Calculated properties

According to LDA, MnRuGe (space group P63/mmc) has a lowest Γ-point phonon frequency excluding acoustic modes (imaginary reported as negative) of -100.8 cm-1.